DFT-r2SCAN gives the (0001) face of rhombohedral Ru₆Pt (R3̄m) (15.4 Å film) a surface energy of 2.55 J/m2.
vdW-DF predicts that the (101̄1) face of rhombohedral In₂Te₃ (R3̄c) (12.2 Å film) (remark: doubtful: it includes the strain energy of another functional's geometry) has a surface energy of -0.06 J/m2.
r2SCAN+D3(BJ) gives the (100) face of tetragonal Ta₄Ru (I4/m) (3.6 Å film) a surface energy of 3.34 J/m2.
DFT-PBEsol predicts that the (010) surface of Y2ZnSn (P21/m) (4.2 Å film) has a surface energy of 1.22 J/m2.
DFT-r2SCAN predicts that the (100) face of tetragonal PbTe₃ (P4/nmm) (8.9 Å film) (remark: doubtful: the reference from which the result counts may be unsound) has a surface energy of 0.18 J/m2.
DFT-HSE06 gives the (010) face of monoclinic In₃PSb₂ (Cm) (20.1 Å film) (remark: doubtful: it includes the strain energy of another functional's geometry) a surface energy of 0.44 J/m2.
DFT-r2SCAN gives the (100) surface of Mo3CrC4 (Imm2) (7.1 Å film) a surface energy of 3.41 J/m2.
DFT-r2SCAN predicts that the (010) surface of Al2GaPAs2 (Imm2) (5.9 Å film) has a surface energy of 0.95 J/m2.
DFT-HSE06 predicts that the (100) face of orthorhombic CsCuS (Cmcm) (5.3 Å film) has a surface energy of 0.16 J/m2.
DFT-r2SCAN predicts that the (001) face of cubic V₄AlSe₈ (F4̄3m) (10.1 Å film) (remark: doubtful: the reference from which the result counts may be unsound) has a surface energy of 0.13 J/m2.
DFT (LDA) gives the (112̄0) face of trigonal CsSrSbBr₆ (P312) (3.8 Å film) (remark: doubtful: it includes the strain energy of another functional's geometry) a surface energy of 0.28 J/m2.
DFT-r2SCAN gives the (100) face of tetragonal Ti₄NbGa₃ (I4/mmm) (10.9 Å film) a surface energy of 1.94 J/m2.
DFT-r2SCAN predicts that the (100) face of tetragonal Ti₃Ru₄Al (I4/mmm) (10.7 Å film) has a surface energy of 2.76 J/m2.
DFT-r2SCAN predicts that the (110) surface of Ga8Sn (I4/mmm) (18.4 Å film) has a surface energy of 0.55 J/m2.
PET-OMat-S (machine-learned potential) predicts that the (11-20) surface of K5AuP2 (R-3m) (8.3 Å film) has a surface energy of 0.31 J/m2.
DFT-r2SCAN predicts that the (112̄0) face of rhombohedral Pb₄SnSSe₄ (R3m) (6.4 Å film) has a surface energy of 0.44 J/m2.
HISS gives the (110) surface of HfZr3CN3 (P4mm) (9.1 Å film) (remark: doubtful: it includes the strain energy of another functional's geometry) a surface energy of 1.64 J/m2.
DFT-HSE06 predicts that the (101) face of tetragonal HfO₂ (14.6 Å film) has a surface energy of 1.21 J/m2.
SevenNet-0 (machine-learned potential) gives the (100) surface of Zn2GaNO2 (Cmc21) (9.6 Å film) a surface energy of 0.67 J/m2.
DFT (LDA) gives the (001) face of monoclinic Ca₈Mg₂Rh (C2/m) (20.1 Å film) (remark: doubtful: it includes the strain energy of another functional's geometry) a surface energy of 0.65 J/m2.
MACE-MPA-0 (machine-learned potential) predicts that the (010) face of orthorhombic Pt₃Ni₄ (Immm) (3.6 Å film) has a surface energy of 1.93 J/m2.
DFT-r2SCAN gives the (100) face of orthorhombic Fe₂Co₅Ge (Pbam) (7.3 Å film) a surface energy of 2.16 J/m2.
r2SCAN+SOC predicts that the (100) face of tetragonal BaMgAu₂Ga (I4̄m2) (8.9 Å film) (remark: doubtful: it includes the strain energy of another functional's geometry) has a surface energy of 0.81 J/m2.
PET-MAD-S 1.6 (machine-learned potential) predicts that the (100) face of tetragonal BaCaTe₄ (P4/nbm) (10.3 Å film) has a surface energy of 0.42 J/m2.
DFT-PBEsol gives the (10-10) surface of RuIr (P-3m1) (4.7 Å film) a surface energy of 2.98 J/m2.
AM05 predicts that the (100) face of tetragonal SrZnBiSb (I4/mmm) (11.2 Å film) (remark: doubtful: it includes the strain energy of another functional's geometry) has a surface energy of 0.65 J/m2.
DFT-PBEsol gives the (11-20) surface of TlCrOsO6 (P312) (5.1 Å film) a surface energy of -0.07 J/m2.
SG4 gives the (101̄0) face of hexagonal ZrCu₂Ga (P6₃/mmc) (3.6 Å film) (remark: doubtful: it includes the strain energy of another functional's geometry) a surface energy of 2.29 J/m2.
EAM (force field) gives the (110) face of orthorhombic Ni₂AgCu₅ (Pmm2) (8.3 Å film) a surface energy of 1.38 J/m2.
DFT-PBEsol predicts that the (010) face of orthorhombic Pt₄NiGa (Cmmm) (11.1 Å film) has a surface energy of 1.94 J/m2.
PET-OMat-S (machine-learned potential) predicts that the (010) face of orthorhombic CrAs₂ (Cmc2₁) (17.0 Å film) has a surface energy of 0.71 J/m2.
r2SCAN+SOC predicts that the (110) surface of V3Mo (Fm-3m) (8.5 Å film) (remark: doubtful: it includes the strain energy of another functional's geometry) has a surface energy of 2.69 J/m2.